Calculated properties

Compound & Symmetry & System & Method & Total magnetic moment per atom [μB per atom] \\
\hline
CaMo2O4 & I41/amd & +2.4% uniaxial strain along [100] & r2SCAN & 0.0 \\
ZrFePt2 & C2/m & - & HISS & 0.7 \\
Ni2CuZn & C2/m & on the lattice of Ir2CuZn & HSE06 & 0.4 \\
VMoS₂Se₂ & #156 & at 3 gigapascals & LDA & 0.1 \\